{"compound": "Ba3Se4I2", "space_group": "C2/c, no. 15", "system": "temperature: 300 K", "method": "r2SCAN+rVV10", "cubic anharmonic force as a percentage of the harmonic force at classical thermal displacements": 24, "4ph percentage of the scattering rate of heat-carrying modes": 16, "percentage contribution of tunneling to thermal conductivity": 25}
{"compound": "Mg2SiSe4", "space_group": "I-42m, no. 121", "method": "r2SCAN+rVV10 and r2SCAN", "maximum longitudinal piezoelectric stress coefficient [C m⁻²]": 0.25, "maximum d_33 over all directions [pC/N]": 7.5, "maximum shear piezoelectric response d_shear [pC/N]": 22.8, "absolute hydrostatic piezoelectric constant d_h [pC/N]": 0.0, "maximum longitudinal piezoelectric voltage coefficient g_33* [mV m/N]": 114, "maximum piezoelectric coupling k² for the thickness mode [%]": 1.7}
{"compound": "rhodium orthophosphate", "space_group": "Imma, no. 74", "method": "r2SCAN meta-GGA", "high-frequency dielectric constant ε_∞": 4.64, "ionic dielectric constant": 2.18, "n": 2.15, "birefringence δ": 0.051, "reflectance in the transparent region below the gap": 0.134, "electronic polarizability volume [Å³ per formula unit]": 9.59}
{"compound": "YSbS3", "space_group": "P21/m", "method": "r2SCAN+rVV10 and r2SCAN", "Fröhlich coupling constant α for electrons": 1.52, "electron polaron binding energy E_p [meV]": 51, "Fröhlich coupling constant α for holes": 1.27, "hole polaron binding energy [meV]": 42, "polaron-renormalised hole mass [m0]": 0.91, "mean energy of the longitudinal polar phonons [meV]": 32}